According to hybrid DFT (HSE06), aluminum-site gallium next to aluminum-site lanthanum in alpha-Al₂O₃ (charge +2, spin 1, about C1 symmetry, nucleus: Ga with 5 O at 1.82 to 2.13 Å, part of the defect, 2.37 Å from the atom with the most spin) (remark: the isotropic part lacks core polarization) has an A_iso(⁶⁹Ga) of -26.0 MHz and a Ga-69 dipolar hyperfine constant A_dip (A∥ = A_iso + 2A_dip) of -0.94 MHz.
According to harmonic transition-state theory on RPBE//rev-vdW-DF2, the reaction Rh(acac)(cod)* → Rh(CH3C(O)CHC(CH2)O)(cod)* + H* on Rh(111) precovered with 11.4 Al per nm² (1.57 nm² cell, acac: acetylacetonate, cod: 1,5-cyclooctadiene) (remark: a bond is so stretched that an adsorbate may be little more than its pieces; the layer has a lower arrangement that the search missed; the surface itself rearranges; the search may have missed a lower arrangement of the layer; may be too fast, as any rise to the separated fragments isn't counted) has a lg(k_fwd/s⁻¹) at 200 °C of -0.9, a lg(k_fwd/s⁻¹) at 300 °C of 1.5 and a lg(k_fwd/s⁻¹) at 400 °C of 3.2.
According to r2SCAN+rVV10, a Pt monomer on Ta(100) has a nearest-neighbor Ta distance at the lowest-energy site of 2.68 Å, an elevation above the unadsorbed surface's outermost atom at the energetically lowest site of 1.54 Å, a q_Bader at the most stable adsorption site of -1.27 e and a size of the adatom's Hirshfeld spin moment at its lowest-energy binding site of 0.00 μB.
At the optB88-vdW on rev-vdW-DF2 geometries level, an ordered monolayer of the aminosilane C15H33NSi (O-H* + R-SiMe2(NMe2) → O-SiMe2R* + HNMe2, R = undec-10-enyl) on 4H-SiC(0001), with one OH on each top Si atom (remark: not checked against measurements; on the hexagonally stacked one of this polytype's two terraces; a small difference, which magnifies errors; at one density or more, the reference surface relaxed to a lower form) shows a differential reaction energy per molecule from 2.04 to 2.44 molecules/nm² (negative = favorable) of -0.7 eV and a differential reaction energy per molecule from 2.44 to 3.05 molecules/nm² (negative = favorable) of -1.7 eV.
At the CCSD(T) with measured sublimation enthalpies and rev-vdW-DF2's formation energy of the solid level, the reaction 5 Ni(dmap)2(g) + 3 AlI3(g) → Ni5Al3(s) + 5 Hdmap(g) + 5 CH3N(CH3)CH2C(CH3)O(g) + 9/2 I2(g) (Hdmap: 1-dimethylamino-2-propanol, dmap: 1-dimethylamino-2-propoxide) shows a reaction enthalpy ΔH at T = 298 K of 8.33 eV.
According to PBEsol on r2SCAN geometries, Be on Ta's site in amorphous Ta39Al14N47 (mean over sites) (remark: not checked against measurements; a learned potential made the glass; only 1 site gave a value; sites were chosen for an easy hop of the host's atom) has an Eb(solute–V_Ta), neighbouring pair, positive for attraction of 0.10 eV and a vacancy-mechanism activation energy referenced to Ta self-diffusion, ΔEm − Eb with Eb positive for attraction of -1.57 eV.
At the TASK level, an O vacancy with 2 N in place of 2 O beside it near the interface of amorphous Al2O3 on β-Ga2O3(-201) (1.1 Å into the a-Al₂O₃ from interface 1) (remark: one site in one model; a metastable level in HSE06; involves a charge at which two N have bonded as N2 or its anion; the defect moves or rebonds away from this site; includes a wider rearrangement of the stack; the same calculation in HSE06 missed its lab check) shows a (+2/+1) defect level above EV of β-Ga₂O₃ of 2.13 eV.
According to HSE06//r2SCAN+rVV10, germanium (100)-(2×1) whose dimers each hold one OH and one hydrogen, all OH on the same side of the row, after 3.1 OH per nm² are replaced by chlorine (periodic surface cell, 1.28 nm² in area) (remark: r2SCAN+rVV10 missed its lab check on level shifts) has a change in vacuum level on surface modification, aligned to the potential in the slab interior of 0.87 eV.